Simulation summary

[r²SCAN with semicore states] amorphous In-Ga-Zn-O (In:Ga:Zn = 2:3:1), O atom (bonded to 2 In and 2 Ga at 1.95 to 2.30 Å), defect-free, quenched sample 8 (remark: such values missed their lab check; a learned potential made the glass): C_Q (e²qQ/h) of ¹⁷O = 2.37 MHz
[HSE06 on r²SCAN+rVV10 geometries] t-phase HfO2 (P42/nmc) with 6.25% Sc (cation-site basis) and 1.56% compensating O vacancies (O-site basis), clamped to the polar phase's (001) plane at 0% biaxial strain, in its own lowest orientation, one quasi-random Hf30Sc2O63 cell (remark: the same calculation in r2SCAN+rVV10 missed its lab check; the tetragonal cell is distorted, and is tetragonal only on average): total energy difference with respect to the Pca2_1 ferroelectric film = 50.2 meV per formula unit
[G0W0 from r²SCAN + r²SCAN relaxation energies] cubic scandium oxide [Ia-3], Ag at an interstitial site (Ag_{i}) (remark: a lower state may be missing; the guest may have taken a host atom's site; less sure for a partly filled d or f shell; the host's gap may be too narrow; not converged with the cell's size; not checked against measurements): transition level ε(+/−) measured from the VBM = 5.06 eV
[HSE06 on r²SCAN geometries] amorphous In-Ga-Zn-O (In:Ga:Zn = 1:3:2), O atom (bonded to 1 In, 1 Ga and 1 Zn; 3.75 Å from the defect) at interstitial H (charge +1; as a hydroxyl; nearest metals Zn at 2.4 Å, In at 2.5 Å, Zn at 2.6 Å, Ga at 2.8 Å and Zn at 3.5 Å) (remark: such values missed their lab check; a learned potential made the glass): C_Q (e²qQ/h) of ¹⁷O = 5.56 MHz
[transition-state theory on RPBE] isolated Ti adatom on Ni(111) under 1.5% biaxial compressive strain (remark: not checked against measurements): rate constant k_hop(25 °C) per path, easiest direction = 4.4e+10 s⁻¹, rate constant k_hop(100 °C) per path, easiest direction = 1e+11 s⁻¹
[rev-vdW-DF2] splitting of surface-bound CH3OH into surface-bound CH2OH and one H adatom on Mo(321) with C6H5C2H5 preadsorbed at an areal density of 1.2 nm⁻², 1.67 nm² cell, PhEt: ethylbenzene: C-H bond length in the transition state (breaking bond) = 1.37 Å, abs(ν_imag) at the TS, rigid slab = 843 cm-1, total net Bader charge of the adsorbed species in the TS geometry = -0.33 e, ZPE correction to the forward barrier = -0.15 eV
[r2SCAN] isolated W atom dissolved in borosilicate glass (B/Si = 4/15), mean over cells' lowest sites (remark: not checked against measurements; the glass is a bond-switching model): transition level ε(3+/2+) measured from the VBM = 0.33 eV, transition level ε(2+/+) measured from the VBM = 1.60 eV, transition level ε(+/0) measured from the VBM = 2.69 eV
[ωB97X-D3(BJ)] exchange reaction NbHF4(g) + SiH4(g) → NbH2F3(g) + SiH3F(g): reacting Nb-F bond length in reactant 1 = 1.86 Å, Nb-F Mayer BO (reacting bond, reactant 1) = 0.95, Hirshfeld charge of Nb in the first reactant = 1.05 e, length of the silicon–hydrogen bond that reacts in the second reactant = 1.48 Å, Mayer bond order of the second reactant's reacting silicon–hydrogen bond = 0.96, charge on the silicon centre in the second reactant by Hirshfeld partitioning = 0.29 e
[LDA] a bilayer of α-In2Se3-type Ga2Te3 (fourfold side up) on α-In2Se3-type Ga2Te3 (fourfold side down) in AbBcA AcBbA stacking, sites lettered from the bottom, anions in capitals (remark: not checked against measurements; rough, as the gap is nearly or fully closed; a layer's own planes slip at some shifts, so it may keep its form only by symmetry; a layer's own planes begin to slip between the stable stackings): total energy relative to the AbBcA BaCcB stacking = 139.06 meV per unit cell
[r2SCAN] ruthenium [P63/mmc], cleavage through a sheet of Pb on Ru sites in the (0001) plane, 3.95 Pb per nm² or 1 per 4 primitive cells of the plane, neutral cell, cut between atomic planes 2.13 Å apart, with Pb in the crystal before cleaving (remark: r2SCAN probably overstates the clean faces' magnetism): QTAIM atomic charge q(Pb) = 0.43 e, d_min(Pb-Ru) = 2.704 Å, expansion perpendicular to the sheet = 0.17 Å
[HSE06 on r²SCAN geometries] indium phosphide [P63mc], wurtzite structure, in tension along [0001], other stresses relaxed (remark: on a coarse k-mesh that may miss the band edges): band gap at the r2SCAN maximum stress = 0.18 eV
[RPBE on PBEsol geometries] zirconium [P63/mmc], interstitial N at the prismatic ⟨a⟩ edge dislocation, Burgers vector 1/3⟨11-20⟩, line along [0001], glide plane (1-100), one defect per 10.2 Å of line (remark: the same calculation in r2SCAN missed its lab check in other metals): binding energy to the dislocation (positive = attractive) = 0.11 eV
[r²SCAN+rVV10] Si(111) surface with each topmost Si atom bonded to one H atom, etch step (*Si)SiBr3 + H(g) → *Si• + SiHBr3(g) (H• breaking the last Si-Si back bond), 1.15 nm² cell (remark: this method missed its lab check on barriers; for an etchant aimed at that atom, though a free one may go elsewhere; no saddle was found; semilocal DFT tends to lower or remove radicals' barriers): activation energy barrier with the start of the path taken as zero = 0.00 eV, overall activation barrier including desorption (largest uphill energy difference from any state to a later one) = 0.32 eV
[RPBE//r²SCAN+rVV10] clean MgO(100), reaction Mg* + 2 iPrOH(g) → Mg vacancy holding 2 H + Mg(OiPr)2(g) at a top Mg atom (originally bonded to 5 O), 1.41 nm² cell (remark: r2SCAN+rVV10 missed its lab check on which materials etch): ΔE_overall per atom removed = 2.59 eV
[PBE0-D3(BJ)/SMD//B3LYP-D4] aqueous cleavage of the Si-C bond of Si(OH)2F-CH2SiH3 (a cluster model of SiC or SiCO) by OH⁻ with N(CH3)4⁺, 3 further explicit waters, etchant at 1 mol/L, its parts already together, associative path (remark: this method missed its lab check): G(reactant complex) − G(separated reactants) at 25 °C = -29.0 kJ mol⁻¹, G_rel of the 1st TS (forming Si–O bond, 25 °C, zero at separated reactants) = 31.8 kJ mol⁻¹, ΔG(separated reactants → intermediate adduct) at 25 °C = 1.1 kJ mol⁻¹, ΔG of TS2 vs. separated reactants (Si–C cleavage + H transfer, 25 °C) = 89.4 kJ mol⁻¹, relative Gibbs energy of the post-reaction complex (25 °C, separated reactants as zero) = -92.7 kJ mol⁻¹
[r²SCAN on r²SCAN+rVV10 geometries] beta-Ga2O3 (010) (clean surface), C atom (bonded to 3 H and O) of intact adsorbed MeOH, coverage 0.73 per nm² (remark: the surface is metastable, as it has a lower form): ground-state q_Bader(C) = 0.47 e, net Bader charge of the core-ionized carbon atom, core-hole charge included = -0.61 e, extra electrons in the adsorbate's Bader volumes with the core hole relative to the ground state (overestimate of charge transfer) = 0.15